Computed values

[ωB97M-V//ωB97X-D3(BJ)] gas-phase dissociative ionization e⁻ + SiCpMe2 → SiCpMe + CH3⁺ + 2 e⁻ (remark: not checked against measurements): thermodynamic threshold (T = 0 K) = 11.75 eV
[rev-vdW-DF2] reaction Ru(C6H6)(chd)* → Ru(cyclo[CH2CHCHCHCHCH])(C6H6)* + H* on Ru(0001) precovered with 7.5 O per nm², 1.59 nm² cell, chd: 1,3-cyclohexadiene (remark: this method missed its lab check on clean surfaces' barriers): transition-state energy relative to the adsorbed reactant = 1.27 eV, ΔΔE_TS (covered − clean, each vs. gas phase) = 0.35 eV